First-principles data

formula	symmetry	system	theory	remark	result	experiment
ordered Sc0.6In0.2Al0.2N	R3m, rhombohedral	at 4 GPa	PBEsol	-	volume 11 Å³/atom	-
C10H10Cl2HgN6O2	P-1	-	HSE06+D3	-	calculated band gap 3.9 eV	-
Co1 Fe1 Mn1 Ni5	Amm2, orthorhombic	-	r2SCAN+rVV10	-	energy of formation -0.2 eV/atom	-
Ag1 Co1 Cu1	I4mm, tetragonal	at 8 GPa	PBEsol	-	net moment 0.5 μB/atom	-
C1 Sn1 Zr6	R-3, rhombohedral	-	r2SCAN	-	bulk modulus 109 GPa	-
Bi2 Ni9 Zn1	P4/mmm, tetragonal	on the lattice of Ni9ZnSb2	r2SCAN	-	net moment 0.1 μB/atom	-
As2 Ga7 P1 Sb4	R3m, rhombohedral	-	r2SCAN	-	energy of formation -0.3 eV/atom	-
Mg3BN3	P4/mmm	-1% biaxial strain in the (001) plane	HSE06	-	lattice constant a 3.045 Å; lattice constant c 7.887 Å; density 2.854 g/cm³; mean distance to the nearest neighbour 1.747 Å; shortest distance from N to its first shell of neighbours 1.337 Å; longest distance from N to its first shell of neighbours 2.153 Å	Mg3BN3 (hexagonal, Mg3BN3(I), low-pressure phase, P63/mmc): density 2.39 g/cm³
As3 Cs1 Mg2 Sn2	Pmmm, orthorhombic	-	PET-MAD-S 1.6 (machine-learned potential)	-	volume 30 Å³/atom	-
Cu1 F6 Na2 Tl1	Fm-3m, cubic	-	PBEsol+DMFT	-	largest lasting moment of a d shell in the paramagnet 0.789 μB; largest instantaneous moment of a d shell 0.989 μB	-
ordered Zr0.75Ti0.25O2	P-43m, cubic	at 5 GPa	rigid-ion Morse (force field)	-	volume 11 Å³/atom	-
Ge1 W3	Pm-3n, cubic	-	SCAN	-	density of states within about 0.2 eV of the Fermi level 0.445 states/eV per atom	-
As2 F2 O6 Ti1	P-3m1, trigonal	-	HSE06+D3	-	calculated band gap 4.3 eV	-
Ag2 Hg1 S1 Sn1 Te3	Cm, monoclinic	-1.6% biaxial strain in the (010) plane	PBEsol	-	energy relative to the unstrained cell 3.163 meV/atom; mean in-plane stress, positive in tension -1.028 GPa	-
ordered Mg0.5Zn0.5Pd	P4/mmm, tetragonal	P4/mmm order with 67% unlike pairs	RPA@r2SCAN	doubtful: the cells may differ in a second way, such as a distortion that only some of them made, so their differences needn't come from the stated change	energy relative to the Fm-3m order -8.723 meV/atom	-
RhCo3	P-6m2	-1% uniaxial strain along [0001]	PBEsol	-	volume 11 Å³/atom	-
Pb4Zn2S3Te3	P3m1	at 3 GPa	SOGGA	doubtful	hole mass (harmonic mean over directions) 0.323 m_e	-
Hf1 Nb3 O6	R-3, rhombohedral	-	OFR2	doubtful: it includes the strain energy of another functional's geometry	energy of formation -2.8 eV/atom	-
C8H18P2O4	C2/m, monoclinic	-	rVV10	doubtful	hole mass (harmonic mean over directions) 3.870 m_e	-
Ba1 Mn4 P4 Y1	P4/mmm, tetragonal	at 6 GPa	PBEsol	-	change in volume -4.667 %	-
Be1 Cu4 S5	R3m, rhombohedral	+1% biaxial strain in the (11-20) plane	r2SCAN	-	strain normal to the (11-20) plane -1.042 %	-
PbTiGeO5	C2/c	at 4 GPa	GLLB-SC	-	calculated smallest direct gap 3.221 eV	-
Ni2 O6 Sr1	P-31m, trigonal	on the lattice of SrPt2O6	PBEsol	-	net moment 0.2 μB/atom	-
Al1 Ba2 O4	I4/mmm, tetragonal	on the lattice of Ba2InO4	SCAN+rVV10	-	density of states within about 0.2 eV of the Fermi level 0.933 states/eV per atom	-